Calculated properties

Within r2SCAN+rVV10, Tl2Mg3Te4 [#134] is found to have a formation enthalpy of -0.72 eV atom⁻¹.